Computed values

Compound & Symmetry & Case & Functional & Result & measured \\
\hline
tetragonal MgAgBi & #129 & - & GGA-PBEsol & elastic stiffness c33 81.70 GPa; elastic stiffness c44 4.02 GPa; ν$_{H}$ 0.417; longitudinal sound speed in the polycrystalline material 2.860 km/s; polycrystalline transverse sound velocity 1.077 km/s; Debye characteristic temperature from elastic data 127.7 K & - \\
rhombohedral Sc$_{2}$InAl$_{2}$N$_{5}$ & #166 & - & GGA-PBEsol & zero-frequency electronic refractive index (directional average) 2.927 & - \\
tetragonal MnCo$_{2}$Pd & #99 & pressurized to 3 GPa & r2SCAN meta-GGA & mean atomic volume 12.6 Å^3/atom & - \\
Y2SiS & R-3m & - & r2SCAN meta-GGA & D(E) averaged from about 0.2 eV below to about 0.2 eV above E$_{F}$ 0.231 states/eV per atom; Fermi-surface average of v$_{F}$ 4.773 10⁵ m/s; Hill shear modulus 46.34 GPa; Hill-averaged Young's modulus 115.0 GPa; elastic stiffness c11 123.2 GPa; elastic stiffness c12 45.74 GPa & - \\
tetragonal YTi$_{2}$N$_{3}$ & #139 & - & GGA-PBEsol & D(E) averaged from about 0.2 eV below to about 0.2 eV above E$_{F}$ 0.400 states/eV per atom & - \\
rhombohedral Al$_{5}$P$_{2}$AsSb$_{2}$ & #160 & biaxially strained by -1% in the (0001) plane & HSE06 hybrid DFT & calculated bandgap 0.83 eV & - \\
L12 ZrPt3 & Pm-3m & - & GGA-PBEsol & formation energy per atom -1.06 eV/atom & ZrPt3 (P63/mmc): formation enthalpy -552 kJ/mol (298 K) \\
rhombohedral Y$_{2}$ScAlN$_{4}$ & #160 & - & GGA-PBEsol & mean atomic volume 12.0 Å^3/atom & - \\